DFT results

According to PBEsol, GdSiO (C2/m) has a volume of 17.3 Å^3/atom. According to HSE06, Ba2Sr3Pd (No. 71) (-0.8% biaxial strain in the (001) plane) (remark: without LO-TO splitting) has a highest optical phonon frequency at Γ of 134 1/cm.